formula & symmetry & case & theory & remark & theoretical VBM–CBM gap [eV] \\
\hline
Cu$_3$AuS$_2$ (copper gold sulfide) & R32 & - & N12-SX & - & 1.95 \\
SrTiNiAs2 & I-4m2 & on the lattice of SrVNiAs2 & HSE06 & doubtful & 0.37 \\
Be$_2$Cd$_4$HgMgTe$_8$ & Imm2 & - & PBEsol & - & 0.86 \\
C$_{10}$HgMn$_2$O$_{10}$ & P$\bar{1}$ & at 1.5 GPa & HSE06 & - & 3.82 \\
GdZnSi (gadolinium zinc silicide) & P$\bar{6}$m2 & - & HSE06 & - & 0.00 \\
Ga$_5$N$_3$P$_2$ & R3m & - & HSE06 & - & 0.00 \\
Cd$_2$S$_2$SeZn & P3m1 & at 3 GPa & r2SCAN & - & 1.17 \\
YAg$_7$O$_{12}$ (yttrium silver oxide) & Im$\bar{3}$ & - & OFR2 & - & 0.00 \\
Ag$_5$ClSe$_2$ & C2/m & - & PBE0-1/3 & - & 3.00 \\
Sc4Ni6SiGe & P-3m1 & +1.6% uniaxial strain along [11-20] & LDA & - & 0.00 \\
Pb$_4$Se$_2$SnTe$_3$ & Imm2 & - & PBEsol & - & 0.18 \\
NiGe2 & Cmce & +2.25% shear strain between [100] and [010] & PBEsol & - & 0.00 \\
Sc-Fe-Ru-Pd compound Sc$_8$Fe$_3$RuPd$_4$ & I4/mmm & at 12 GPa & r2SCAN & - & 0.00 \\
AlLaO$_6$ScY & R3 & -1% uniaxial strain along [11-20] & r2SCAN & - & 4.87 \\
Li2TaBiO6 & R3 & +3% shear strain between [0001] and [11-20] & r2SCAN & - & 1.98 \\
NbV3O10 & P1 & at 3 GPa & HSE06 & - & 3.10 \\